Simulation summary

Within r²SCAN+rVV10, GdLa4Se5 in R-3m is found to have a states at the Fermi level of 0.58 per eV per atom.
RuCoCr2 in Pmmm was studied in r²SCAN, where its quadrupole coupling size (Ru) equals 31.4 MHz and its highest NQR line (Ru) equals 9.22 MHz.
TiCoTeO6 in P-31c was studied in r²SCAN+U, where its electron density of states mass equals 1.5 m_e, its effective density of conduction states at 300 K equals 4.4e+19 per cm³, its distance to the next conduction band of its spin equals 0.02 eV, its hole mass equals 7.0 m_e, its hole density of states mass equals 11 m_e and its effective density of valence states at 300 K equals 9.7e+20 per cm³.
Ca4SrP8 in C2/m was studied in r²SCAN, where its electron mass (at 8° from the normal to the bc plane) equals 0.43 m_e, its electron mass (along b) equals 0.45 m_e and its electron mass (at 8° from c) equals 3.7 m_e.
Within r²SCAN, AlAgF5 in Immm is found to have a mean Bader basin volume (Ag) of 15.0 Å³, a mean Bader basin volume (Al) of 3.0 Å³ and a mean Bader basin volume (F) of 14.4 Å³.
Ca2SiO4 in C2/c was studied in r²SCAN, where its electron density of states mass equals 0.49 m_e, its effective density of conduction states at 300 K equals 8.5e+18 per cm³, its distance to the next conduction band equals 0.69 eV, its hole mass equals 5.1 m_e, its hole density of states mass equals 5.7 m_e and its effective density of valence states at 300 K equals 3.4e+20 per cm³.
Within r²SCAN, Ga4CuPtY2 in Amm2 is found to have a field gradient Vzz (Cu) of 1.74 ×10²¹ V/m², a field gradient's asymmetry (Cu) of 0.11, a quadrupole coupling size (Cu) of 9.27 MHz and a highest NQR line (Cu) of 4.64 MHz.
Within r²SCAN, Ta2Ca2O6F in Fd-3m is found to have a plasma frequency of 0.50 eV, a rms Fermi velocity of 1.01 ×10⁵ m/s, a resistivity times mean free path of 219 ×10⁻¹⁶ Ω m² and a spin polarisation of current of 38 %.
Within r²SCAN, CaCuAu4Zn2 in R-3m is found to have a states at the Fermi level of 0.31 per eV per atom.
Within r²SCAN, Ir4Rh3Co in C2/m is found to have a largest spin moment within a sphere of 2.09 μB.
Within r²SCAN, FeSi-type GaPd is found to have a bulk modulus of 148 GPa.
CsCm2Br6 in P-31m was studied in r²SCAN+rVV10 shifted to the HSE06 gap, where its calculated onset above band gap equals 0.00 eV, its onset of direct absorption at 10 per μm equals 0.69 eV and its direct absorption at 589 nm equals 1.4 per μm.